Calculated properties

We ran r2SCAN+U on the (11-23) face of Mn3TeO6 (manganese orthotellurate) (R-3, rhombohedral) (remark: may be polar) and found that its surface energy is 0.95 J/m2.
We ran r2SCAN+rVV10 on the (20-1) AgCuIn2Te2Se2 surface (C2, monoclinic) and found that its surface energy is 0.43 J/m2.
We ran r²SCAN on the (110) face of Sr2AlNbO6 (strontium aluminum niobate) (Fm-3m, cubic) and found that its surface energy is 1.46 J/m2.
We ran r2SCAN+rVV10 on the (001) Y3CBi surface (Cmmm, orthorhombic) and found that its surface energy is 1.04 J/m2.
We ran r2SCAN+rVV10 on the (001) surface of Ca2Ni2Cu (Immm) (no spin) and found that its surface energy is 0.91 J/m2.
When the (010) face of Cd4Ge2O7(O3) (Imm2, orthorhombic) is calculated with r²SCAN, the surface energy is 0.74 J/m2.
When the (112) surface of HoSe2 (P4/nmm) is calculated with r2SCAN+rVV10 (remark: perhaps lowered by a distortion), the surface energy is 0.74 J/m2.
We ran r²SCAN on the (081) Th5Cu6 surface (Cmmm, orthorhombic) and found that its surface energy is 1.27 J/m2.
We ran r²SCAN on the (021) Ge5Te6 surface (C2/c, monoclinic) and found that its surface energy is 0.18 J/m2.
When the (111) Fe2Be surface (I4/mcm, tetragonal) is calculated with r²SCAN, the surface energy is 2.69 J/m2.
When the (100) rock-salt calcium sulfide surface (Fm-3m, cubic) is calculated with r²SCAN, the surface energy is 0.51 J/m2.
When the (010) surface of NaNb2O4 (Pbcm) is calculated with r²SCAN, the surface energy is 0.57 J/m2.